DFT results

Crystal & System & Theory & Remark & Defect charge q stable over the whole Si0.75Ge0.25 bandgap [e] \\
\hline
SiO2/Si0.75Ge0.25(001) strained to Si & Si dangling bond (backed by two Si and one Ge, a model of the Pb1 centre) with added SH near the interface, 1.0 Å into the Si0.75Ge0.25 from interface 1 & DFT-r2SCAN & one site in one model; shallow levels aren't counted; a lower structure may be missing; the passivant also bonds to other atoms; its depth differs with its charge & 0.00 \\